Computed values

With DFT (r2SCAN), we obtain for rhombohedral HfZr2Fe9 (R-3m, no. 166) a formation enthalpy of -0.14 eV per atom.

With DFT (LDA), we obtain for Rb substituting for Ba in BaSrHfZrO6 (P21) (1 in 4) (remark: doubtful: it includes the strain energy of another functional's geometry) an energy of substitution of 4.64 eV.